Calculated properties

| compound | space group | case | method | computed band gap [eV] |
|---|---|---|---|---|
| BaSrHf2O6 | P4/mmm | - | PBEsol | 3.63 |
| Hf2O8TiV | Cm | uniaxially strained by -0.75% along [001] | PBEsol | 0.40 |